[r²SCAN+rVV10] one N₂ molecule on free-standing graphene with a 10-atom vacancy cluster (two fused rings) edged by 8 C-H groups (one H per rim carbon), in the physisorbed state: vertical distance from the center of mass (COM) to the sheet's midplane = 2.18 Å, in-plane separation between the molecular center of mass (COM) and the center of the defect = 0.06 Å, acute angle between the molecule's axis and the sheet's normal = 86 degrees, charge carried by the molecule according to Bader partitioning = -0.01 e, nearest N–H distance (N in the molecule, H in the sheet) = 2.90 Å, nearest N–C distance (N in the molecule, C in the sheet) = 3.65 Å
[r²SCAN+rVV10] one H2O molecule on free-standing monolayer h-BN with a triangular nine-atom hole (six B and three N) whose 9 rim atoms each carry one H, in its well within the opening: vertical distance from the center of mass (COM) to the sheet's midplane = 0.94 Å, in-plane separation between the molecular center of mass (COM) and the center of the defect = 0.76 Å, angle between the line from the molecule's O to the mean of its H and the normal that points away from the sheet = 62 degrees, charge carried by the molecule according to Bader partitioning = -0.02 e, nearest H–N distance (H in the molecule, N in the sheet) = 2.11 Å, nearest O–H distance (O in the molecule, H in the sheet) = 2.37 Å